Simulation summary

We ran PET-MAD-S 1.6 (machine-learned potential) on SrSnTe2 (space group Cm) and found that its lowest optical phonon at the zone centre (negative if imaginary) is -36.45 cm⁻¹.

We ran MACE-MPA-0+D3(BJ) (machine-learned potential) on orthorhombic ZrCl3Br (space group #31) and found that its lowest optical phonon at the zone centre (negative if imaginary) is 22.80 cm⁻¹.

When tetragonal TiZrSr2N4 (space group #99) (at the lattice parameters of Ba2ZrTiN4) is calculated with PBEsol, the lowest optical phonon at the zone centre (negative if imaginary) is 70.76 cm⁻¹.

We ran PBEsol on tetragonal NiRh2YB (space group #123) and found that its lowest optical phonon at the zone centre (negative if imaginary) is 98.26 cm⁻¹.